DFT results

## m-HfO2(-111) with surface hydroxyls present as bridging OH (2.3 nm⁻²) and terminal OH (2.3 nm⁻²), reaction O-H* + Ru(EtCp)2 → O-Ru(EtCp)* + EtCpH (Ru(EtCp)2 = bis(ethylcyclopentadienyl)ruthenium) at a full inhibitor layer of (dimethylamino)trimethylsilane (bound by SiMe3(NMe2) + H* → SiC3H9* + C2H7N; 3.1 per nm²), 1.31 nm² cell, gas at 10 Pa
transition-state theory on r2SCAN+rVV10 results
remark: not checked against measurements; crowded by its periodic images; from a constrained structure, not a true saddle; the final products' energy is unknown; with estimated vibrations
log10 of the net rate per site in s⁻¹ at 150 °C, ignoring competing reactions: -66.9
log10 of the net rate per site in s⁻¹ at 250 °C, ignoring competing reactions: -54.3
log10 of the net rate per site in s⁻¹ at 350 °C, ignoring competing reactions: -45.8